| compound | symmetry | case | theory | remark | result |
|---|---|---|---|---|---|
| monoclinic HfO2 | P21/c | interstitial Al, in the growth that favours it most, with chemical potentials relative to the elements of -0.35 eV for Al | r2SCAN with HSE06 band edges | a lower state may be missing; an unsure finite-size correction; not checked against measurements | defect formation energy at the valence band maximum (q = +3) -8.56 eV; formation energy ΔEf with the Fermi level at the center of the bandgap -0.03 eV |
| hexagonal La2O3 | P-3m1 | Hf on La's site, in the growth that favours it most, with chemical potentials relative to the elements of -0.01 eV for Hf and -0.23 eV for La | r2SCAN with HSE06 band edges | not checked against measurements | defect formation energy at the valence band maximum (q = +1) -3.06 eV; formation energy ΔEf with the Fermi level at the center of the bandgap -0.42 eV |
| α-GeTe | R3m | Zr(Ge) center, chemical potentials referenced to the elemental phases | HSE06 | not converged with the cell's size; a hybrid suits this metal reservoir poorly; not checked against measurements | defect formation energy at the valence band maximum (q = +1) -1.29 eV |
| 2H-WSe2 | P6_3/mmc | Co(W) center, under the most favourable growth conditions for the dopant, Δμ_Co = -0.26 eV and Δμ_W = -0.95 eV relative to the elemental phases | r2SCAN+rVV10 with HSE06 band edges | not checked against measurements | defect formation energy at the valence band maximum (q = +1) 2.32 eV; defect formation energy at the valence band maximum (q = 0) 2.44 eV; defect formation energy at the valence band maximum (q = -1) 3.23 eV; defect formation energy at the valence band maximum (q = -2) 4.31 eV; defect formation energy at the valence band maximum (q = -3) 6.22 eV; formation energy ΔEf with the Fermi level at the center of the bandgap 2.44 eV |
| polar orthorhombic ZrO2 | - | Ni(Zr) center, under the most favourable growth conditions for the dopant, Δμ_Ni = -1.31 eV and Δμ_Zr = -8.99 eV relative to the elemental phases | r2SCAN with HSE06 band edges | not checked against measurements | defect formation energy at the valence band maximum (q = +2) 0.68 eV; defect formation energy at the valence band maximum (q = +1) 1.75 eV; defect formation energy at the valence band maximum (q = 0) 2.82 eV; defect formation energy at the valence band maximum (q = -1) 4.26 eV; defect formation energy at the valence band maximum (q = -2) 6.11 eV; defect formation energy at the valence band maximum (q = -3) 10.99 eV |
| rutile TiO2 | - | F(i) center, optimal growth conditions for doping, F at -2.72 eV on a chemical-potential scale where the pure element is 0 | r2SCAN with HSE06 band edges | a lower state may be missing; not checked against measurements | defect formation energy at the valence band maximum (q = -1) 4.68 eV |
| ordered PbZr0.5Ti0.5O3 | R3m | Cu(Pb) center, at the 3a Wyckoff position, CN = 9 (O), d_avg = 2.77 Å, growth conditions most favourable for incorporation, Δμ(Cu) = -0.47 eV, Δμ(Pb) = -1.39 eV, zero = pure element | r2SCAN with HSE06 band edges | a lower state may be missing; not checked against measurements | defect formation energy at the valence band maximum (q = -3) 10.51 eV |
| ordered Sc0.125Al0.875N | Cm | Be(Al) center, ordered alloy, lattice site 2a, coordination shell N ×4 at avg. 1.91 Å, best-case growth for forming this defect, Δμ(Be) = -1.33 eV, Δμ(Al) = -2.23 eV w.r.t. the pure elements | r2SCAN with HSE06 band edges | the host itself is unstable; the chemical potentials are unsure; not checked against measurements | defect formation energy at the valence band maximum (q = +1) 1.81 eV; defect formation energy at the valence band maximum (q = -1) 3.82 eV; formation energy ΔEf with the Fermi level at the center of the bandgap 1.15 eV |